DFT results

Within rev-vdW-DF2 with HSE06 band edges, interstitial O in h-BN [P63/mmc] (with the pure elements as reservoirs) (remark: a lower state may be missing; not checked against measurements) is found to have an E_form (EF at midgap) of 0.90 eV and an equilibrium charge state for a mid-gap Fermi level of -2 e. B replacing Te (B_Te) in 2H-MoTe2 (atoms exchanged with reservoirs of the pure elements) was studied in r²SCAN+rVV10 with HSE06 band edges (remark: not checked against measurements), where its E_form (EF at midgap) equals 2.48 eV and its equilibrium charge state for a mid-gap Fermi level equals -1 e.